Computed values

DFT-r2SCAN gives NaSr3RhO6 (R-3c, No. 167) a u_rms of Na along c at 298 K of 0.079 Å, a square root of the mean-square displacement (MSD) of Na along an axis normal to c at 298 K of 0.102 Å, a u_rms of Sr along c at 298 K of 0.078 Å, a square root of the mean-square displacement (MSD) of Sr along an axis normal to c at 298 K of 0.078 Å, a u_rms of Rh along c at 298 K of 0.058 Å and a square root of the mean-square displacement (MSD) of Rh along an axis normal to c at 298 K of 0.059 Å.
DFT-r2SCAN predicts that half-Heusler DyPtSb has a highest electromechanical coupling k² in the thickness-shear mode of 1.2 %, a maximum effective transverse piezoelectric coefficient e_31,f of 0.38 C m⁻² and a maximum piezoelectric energy-harvesting figure of merit (FOM) of 0.86 GPa.
DFT-r2SCAN gives CaY2F8 (Fmm2, No. 42) a spontaneous polarisation of 20.0 μC/cm2, an upper bound on the polarization switching barrier of 16.9 meV/atom, a polar double-well depth (upper bound) of 16.9 meV/atom, an upper bound on the ideal switching field of 18.0 MV/cm and a nonpolar reference energy per atom above the polar state of 16.9 meV/atom.
r²SCAN with spin–orbit coupling gives free holes in AlVO4 (Cmcm, No. 63) a (PF/τ)_max (300 K, abs(S) ≥ 100 μV/K) of 7.3 ×10¹⁰ W/(m K² s).
r²SCAN with spin–orbit coupling gives n-type conduction in Na3P3O6N3H3·H2O (C2, No. 5) a thermopower at 900 K for a doping level of 1e+18 cm⁻³ of -555 μV K⁻¹, a thermopower at 900 K for a doping level of 1e+19 cm⁻³ of -358 μV K⁻¹ and a thermopower at 900 K for a doping level of 1e+20 cm⁻³ of -173 μV K⁻¹.
r²SCAN with spin–orbit coupling gives SnSe5 (C2/m, No. 12) (remark: The undoped crystal's own electrons and holes change the coefficient by 10 μV/K or more up to 10¹⁸ per cm³ at 600 K and up to 10¹⁹ at 900 K, and the second set's often at heavier doping and lower temperature too. Those values, of which some even have their sign reversed, hang on the gap, and on giving electrons and holes the same relaxation time. r2SCAN usually makes a gap too narrow. HSE06 gives these bands a gap of 0.76 eV) a σ_3/τ (undoped, 300 K) of 0.00010 ×10¹⁸ per Ω m s, a σ_3/τ (undoped, 600 K) of 0.042 ×10¹⁸ per Ω m s and a σ_3/τ (undoped, 900 K) of 0.40 ×10¹⁸ per Ω m s.
DFT-r2SCAN gives δ-Pd2Al3 a nearest-neighbour bond length d(Pd–Al) of 2.52 Å.
r²SCAN with spin–orbit coupling predicts that free holes in Zn2AlAsO6 (C2/c, No. 15) has a thermopower at 600 K for a doping level of 1e+18 cm⁻³ of 822 μV K⁻¹, a thermopower at 600 K for a doping level of 1e+19 cm⁻³ of 623 μV K⁻¹, a thermopower at 600 K for a doping level of 1e+20 cm⁻³ of 425 μV K⁻¹ and a thermopower at 600 K for a doping level of 1e+21 cm⁻³ of 225 μV K⁻¹.
r²SCAN+rVV10 gives anti-CdCl2-type Y2C (at 600 K) a lattice thermal conductivity κ_L in the a direction of 9.6 W m-1 K-1, a b-axis lattice thermal conductivity of 9.6 W m-1 K-1 and a LTC along the c-axis of 4.6 W m-1 K-1.
HSE06 with spin–orbit coupling gives free holes in MgSnAsP (I212121, No. 24) a thermopower at 300 K for a doping level of 1e+18 cm⁻³ of 487 μV K⁻¹, a thermopower at 300 K for a doping level of 1e+19 cm⁻³ of 298 μV K⁻¹, a thermopower at 300 K for a doping level of 1e+20 cm⁻³ of 141 μV K⁻¹ and a thermopower at 300 K for a doping level of 1e+21 cm⁻³ of 56 μV K⁻¹.
r²SCAN+U predicts that Al2V4O9 (C2/c, No. 15) has a nearest-neighbour bond length d(Al–O) of 1.86 Å and a nearest-neighbour bond length d(V–O) of 1.92 Å.
r²SCAN+rVV10 predicts that La3MnGaSe7 (P63, No. 173) (at 600 K) has a lattice contribution to the thermal conductivity along a within one grain of size 100 nm of 0.55 W m-1 K-1, a grain-interior phonon thermal conductivity parallel to b at 100 nm grain size of 0.55 W m-1 K-1 and a lattice contribution to the thermal conductivity along c within one grain of size 100 nm of 0.78 W m-1 K-1.